SiF₃-Ge(GeH₃)₃ in water (pre-attack state, target bond denoted by the dash) was studied in ωB97M-V/SMD//B3LYP-D4, where its Si-Ge WBO (bond to leaving group) equals 0.94, its IAO partial charge of the central Si equals 1.72 e, its IAO partial charge of the leaving germanium atom equals -0.24 e, its E_HOMO equals -9.524 eV and its E_LUMO (possibly a diffuse state) equals 0.900 eV.
the transition state in the aqueous oxidation of the Si-Ge bond of SiH2(GeH3)-GeH3 (a cluster model of SiGe) by H2O2 (4 further explicit waters, etchant at 1 mol/L, one-step oxidation; at this point: Si-O forms, Ge-O forms, Si-Ge breaks, O-O breaks and 4 H transfers) was studied in ωB97M-V/SMD//B3LYP-D4, where its Si-Ge WBO (bond to leaving group) equals 0.66, its IAO partial charge of the central Si equals 0.58 e, its IAO partial charge of the leaving germanium atom equals 0.13 e and its Wiberg bond index of the forming Si–O bond equals 0.49.
Within ωB97M-V/SMD//B3LYP-D4, the first intermediate in the aqueous cleavage of the Si-Ge bond of SiH₃-GeH₃ (a cluster model of SiGe) by OH⁻ with N(CH₃)₄⁺ (3 further explicit waters, etchant at 1 mol/L, its parts already together, associative path; at this point: adduct) is found to have a Si-Ge WBO (bond to leaving group) of 0.55, an IAO partial charge of the central Si of 0.80 e, an IAO partial charge of the leaving germanium atom of -0.16 e and a Wiberg index of the Si–O bond just formed of 0.50.
the first intermediate in the aqueous cleavage of the Si-Ge bond of SiH(GeH3)(OH)-GeH3 (a cluster model of SiGe) by F⁻ with NH4⁺ (3 further explicit waters, etchant at 1 mol/L, its parts already together, associative path; at this point: adduct) was studied in ωB97M-V/SMD//B3LYP-D4, where its Si-Ge WBO (bond to leaving group) equals 0.94, its IAO partial charge of the central Si equals 0.85 e, its IAO partial charge of the leaving germanium atom equals 0.16 e and its Wiberg index of the Si–F bond just formed equals 0.34.
the transition state of the first step in aqueous-phase Si-Ge cleavage of the SiGe model compound SiH(GeH₃)(OH)-GeH₃ by HF plus H₃O⁺ (3 further explicit waters, etchant at 1 mol/L, its parts already together, associative path; at this point: Si-F forms and 2 H transfers) was studied in ωB97M-V/SMD//B3LYP-D4, where its Si-Ge WBO (bond to leaving group) equals 0.97, its IAO partial charge of the central Si equals 0.67 e, its IAO partial charge of the leaving germanium atom equals 0.23 e and its Wiberg bond index of the forming Si–F bond equals 0.16.
Within ωB97M-V/SMD//B3LYP-D4, the first transition state in the aqueous cleavage of the Si-Ge bond of SiH(GeH3)2-GeH3 (a cluster model of SiGe) by water (helped by H3PO4) (3 further explicit waters, etchant at 1 mol/L, direct path with no adduct; at this point: Si-O forms, Si-Ge breaks and 2 H transfers) is found to have a Si-Ge WBO (bond to leaving group) of 0.24, an IAO partial charge of the central Si of 0.65 e, an IAO partial charge of the leaving germanium atom of -0.33 e and a Wiberg bond index of the forming Si–O bond of 0.59.
the first intermediate in the aqueous cleavage of the Si-Ge bond of Si(GeH3)(OH)2-GeH3 (a cluster model of SiGe) by water (2 further explicit waters, in pure water, associative path; at this point: adduct) was studied in ωB97M-V/SMD//B3LYP-D4, where its Si-Ge WBO (bond to leaving group) equals 0.77, its IAO partial charge of the central Si equals 1.24 e and its IAO partial charge of the leaving germanium atom equals 0.01 e.
the second transition state in the aqueous cleavage of the Si-Ge bond of SiH(GeH3)(OH)-GeH3 (a cluster model of SiGe) by OH⁻ with N(CH3)4⁺ (3 further explicit waters, etchant at 1 mol/L, its parts already together, associative path; at this point: Si-Ge breaks) was studied in ωB97M-V/SMD//B3LYP-D4, where its Si-Ge WBO (bond to leaving group) equals 0.34, its IAO partial charge of the central Si equals 1.14 e and its IAO partial charge of the leaving germanium atom equals -0.28 e.
Within ωB97M-V/SMD//B3LYP-D4, TS1 for Si–Ge bond cleavage in Si(OH)₃-Ge(GeH₃)₃ (SiGe cluster model) by aqueous HF₂⁻ (3 further explicit waters, etchant at 1 mol/L, associative path; at this point: Si-F forms) is found to have a Si-Ge WBO (bond to leaving group) of 0.85, an IAO partial charge of the central Si of 1.60 e, an IAO partial charge of the leaving germanium atom of -0.21 e and a Wiberg bond index of the forming Si–F bond of 0.18.
Within ωB97M-V/SMD//B3LYP-D4, the initial intermediate in aqueous-phase Si–Ge bond breaking by OH⁻ in the Si(SiH₃)₂(OH)–GeH₃ cluster model of SiGe (3 further explicit waters, etchant at 1 mol/L, associative path; at this point: adduct) is found to have a Si-Ge WBO (bond to leaving group) of 0.39, an IAO partial charge of the central Si of 0.94 e and an IAO partial charge of the leaving germanium atom of -0.20 e.